According to r2SCAN+rVV10//rev-vdW-DF2, Ta(HBr)NBr2* → TaNBr2* + HBr* on the N-terminated ε-TaN(10-11) surface (remark: the same calculation in rev-vdW-DF2 missed its lab check; no saddle, as the path falls straight to the products) has an E_max(proposed path) − E(adsorbed reactant) of 0.02 eV.
At the RPBE//rev-vdW-DF2 level, the elementary step Al(CH3)I* + * → Al(CH3)* + I* on Mo(111) (remark: no saddle, as the path falls straight to the products) shows an E_max(proposed path) − E(adsorbed reactant) of 0.10 eV.
According to optB88-vdW//rev-vdW-DF2, transfer of the cyclo-CCHCHCHCHCH ligand from the Ru adatom of Ru(cyclo-CCHCHCHCHCH)* to the Ru(10-15) surface (remark: the same calculation in rev-vdW-DF2 missed its lab check; no saddle, and the path may rise further) has an E_max(proposed path) − E(adsorbed reactant) of 0.30 eV.
According to RPBE//rev-vdW-DF2, the reaction Ni(dmap)* → Ni* + dmap* on Ni(111) (dmap: 1-dimethylamino-2-propoxide) (remark: close to its periodic image, so may depend on the cell's size; no saddle, as the path falls straight to the products) has an E_max(proposed path) − E(adsorbed reactant) of 1.28 eV.
At the optB88-vdW//rev-vdW-DF2 level, the reaction cyclo[CH(SiI2)CHCHCHCH]* → cyclo[CH(SiI)CHCHCHCH]* + I* on Si-terminated hexagonal MoSi2(10-11) (remark: the same calculation in rev-vdW-DF2 missed its lab check; the surface itself rearranges; no saddle, as the path falls straight to the products) shows an E_max(proposed path) − E(adsorbed reactant) of 0.47 eV.
According to optB88-vdW//rev-vdW-DF2, the splitting of adsorbed SiH2I2 into adsorbed SiH2I and one iodine adatom on the silicon-terminated (210) face of TiSi (axis lengths b < c < a) (remark: the same calculation in rev-vdW-DF2 missed its lab check; it probably has a faster way to split; no saddle, as the path falls straight to the products; the top lies below the separated reactants or products) has an E_max(proposed path) − E(adsorbed reactant) of -0.02 eV and an Ea,app along the proposed path (gas-phase reactant as reference) of -2.04 eV.
According to r2SCAN+rVV10//rev-vdW-DF2, the reaction Ti(NH)Cl4* → Ti(HCl)NCl3* on N/Ti-terminated TiN(100) (remark: the same calculation in rev-vdW-DF2 missed its lab check; no saddle was found on the path) has an E_max(proposed path) − E(adsorbed reactant) of 1.50 eV.
According to RPBE//rev-vdW-DF2, the reaction RhCl(CO)2* → Rh(CO)2* + Cl* on Al/Rh-terminated RhAl(110) (remark: it probably has a faster way to split; no saddle was found on the path) has an E_max(proposed path) − E(adsorbed reactant) of 0.09 eV and an Ea,app along the proposed path (gas-phase reactant as reference) of -1.77 eV.